| Compound | System | Theory | Remark | Result |
|---|---|---|---|---|
| an O vacancy with added N near the interface of amorphous SiO2 on amorphous InGaZnO4 (model 2) | 0.5 Å into the amorphous InGaZnO4 from interface 1 | HSE06 | one site in one model; the glass itself may hold the carrier; this method missed its lab check | Et − Ev (0/-1), a-InGaZnO₄ 1.84 eV |
| substitutional nitrogen (N_O) with additional fluorine near the a-Al₂O₃/a-InGaZnO₄ heterointerface | 6.5 Å into the a-InGaZnO₄ from interface 1 | HISS | one site in one model; the glass itself may hold the carrier; includes a wider rearrangement of the stack; the same calculation in HSE06 missed its lab check | Et − Ev (0/-2), a-InGaZnO₄ 2.98 eV |